| compound | symmetry | system | functional | remark | E_f [eV] |
|---|---|---|---|---|---|
| CaZn2Al2 | I4/mmm | neutral Ca vacancy, 25-atom cell, from the pure elements | optB88-vdW | doubtful: it includes the strain energy of another functional's geometry | 3.48 |
| Cs3YF6 | P-1 | neutral vacant fluorine site (site 3 of 3), 30 atoms per supercell, pure elements as reference | SevenNet-0 (machine-learned potential) | - | 4.46 |
| Sr2Rh3Zn | R-3m | neutral rhodium on the zinc site, 24 atoms per supercell, pure elements as reference | DFT (r2SCAN) | - | 0.25 |
| ordered Zr0.25Ti0.75Sb0.5P0.5 | P3m1 | neutral titanium on the antimony site (next to 6 Ti), 32 atoms per supercell, pure elements as reference | optB88-vdW | doubtful: it includes the strain energy of another functional's geometry | 3.40 |
| Ba3Sc2Bi4 | C2/m | neutral Ba vacancy (3-fold site), 27-atom cell, from the pure elements | N12 | doubtful: it includes the strain energy of another functional's geometry | 3.10 |
| ordered Ge0.5Si3.5C | R3m | neutral vacant silicon site (site 2 of 7), 30 atoms per supercell, pure elements as reference | DFT (PBEsol) | - | 1.04 |
| Mg3La4Zn | P4/mmm | neutral La vacancy (14-fold site), 32-atom cell, from the pure elements | r²SCAN+D3(BJ)+SOC | doubtful: it includes the strain energy of another functional's geometry | 1.97 |
| InCu3O2 | Pccm | neutral vacant oxygen site, 24 atoms per supercell, pure elements as reference | MACE-MPA-0 (machine-learned potential) | - | 2.36 |
| Zr3TiWSi3 | P-6c2 | neutral Zr interstitial, 32-atom cell, from the pure elements | DFT-LDA | doubtful: it includes the strain energy of another functional's geometry | 2.85 |
| In2GaAl3As6 | P31m | neutral indium on the aluminum site, 36 atoms per supercell, pure elements as reference | DFT (r2SCAN) | - | 0.47 |
| La2Pd4As3Te | P-4m2 | neutral vacant arsenic site (5-fold site), 30 atoms per supercell, pure elements as reference | hybrid DFT (HSE06) | doubtful: it includes the strain energy of another functional's geometry | 2.69 |
| Ta3V7Ge6 | P-62m | neutral vacant vanadium site (8-fold site), 32 atoms per supercell, pure elements as reference | DFT (PBEsol) | - | 1.84 |
| MgZr2Al | P4/mmm | neutral vacant zirconium site, 36 atoms per supercell, pure elements as reference | DFT (PBEsol) | - | 2.23 |
| Ni7Sn | P-6m2 | neutral Ni vacancy (site 3 of 3), 24-atom cell, Ni-rich | DFT (PBEsol) | - | 1.12 |
| HfNiAuAl | P-3m1 | neutral Al vacancy (next to 6 Ni), 32-atom cell, from the pure elements | MS-PBEl | doubtful: it includes the strain energy of another functional's geometry | 3.64 |
| Cs2K2ZnSb2 | R-3m | neutral vacant antimony site, 28 atoms per supercell, pure elements as reference | hybrid DFT (HSE06) | doubtful: it includes the strain energy of another functional's geometry | 2.62 |
| In3Ga4Sb7 | P1 | neutral Ga vacancy (site 1 of 4), 28-atom cell, from the pure elements | rev-vdW-DF2 | doubtful: it includes the strain energy of another functional's geometry | 1.64 |
| IrCo2Ni | I-4m2 | neutral vacant cobalt site (site 1 of 2), 32 atoms per supercell, pure elements as reference | r²SCAN+rVV10 | doubtful: it includes the strain energy of another functional's geometry | 2.04 |
| NbW2Mo3 | Cmmm | neutral vacant tungsten site, 36 atoms per supercell, pure elements as reference | DFT (r2SCAN) | - | 3.97 |
| Na2AgSbCl6 | R3 | neutral vacant antimony site, 40 atoms per supercell, pure elements as reference | mBEEF | doubtful: it includes the strain energy of another functional's geometry | 3.76 |
| Y3Sc5N8 | C2/m | neutral Sc interstitial, 32-atom cell, from the pure elements | DFT (r2SCAN) | doubtful | 5.59 |
| ordered In0.5Ga0.5S0.375Se0.625 | P3m1 | neutral vacant sulfur site (site 3 of 3), 48 atoms per supercell, pure elements as reference | r²SCAN+D3(BJ) | doubtful: it includes the strain energy of another functional's geometry | 3.14 |
| Mg2Hf2Pt3 | R3m | neutral vacant platinum site (site 1 of 3), 28 atoms per supercell, pure elements as reference | rev-vdW-DF2 | doubtful: it includes the strain energy of another functional's geometry | 3.85 |
| 2H-WS2 | P63/mmc | neutral Ar interstitial, 24-atom cell, W-rich | rev-vdW-DF2 | - | 3.39 |
| CaLaFe2O6 | R32 | neutral vacant iron site, 40 atoms per supercell, pure elements as reference | r²SCAN+rVV10 | doubtful: it includes the strain energy of another functional's geometry | 3.92 |
| TiMo2NbSe8 | Pmm2 | neutral titanium on the molybdenum site (site 2 of 2), 24 atoms per supercell, pure elements as reference | DFT (r2SCAN) | doubtful: it includes the strain energy of another functional's geometry | -0.87 |
| Ru2CoPtAl4 | Cmmm | neutral vacant cobalt site, 32 atoms per supercell, pure elements as reference | DFT (PBEsol) | - | 1.24 |
| InCr4CoSe8 | F-43m | neutral copper interstitial defect, 28 atoms per supercell, pure elements as reference | SevenNet-0 (machine-learned potential) | - | 0.69 |
| PtPd14Bi | Amm2 | neutral platinum on the palladium site (site 7 of 7), 32 atoms per supercell, pure elements as reference | DFT (PBEsol) | - | 0.04 |
| VTe2H | R3m | neutral vacant vanadium site, 28 atoms per supercell, pure elements as reference | PET-OMat-S+D3(BJ) (machine-learned potential) | - | 2.50 |
| Mg2RhSi | P63/mmc | neutral vacant silicon site, 32 atoms per supercell, pure elements as reference | DFT (r2SCAN) | - | 2.69 |
| Ir2NiCu2Al3 | Cmm2 | neutral Cu vacancy, 32-atom cell, from the pure elements | TM | doubtful: it includes the strain energy of another functional's geometry | 1.43 |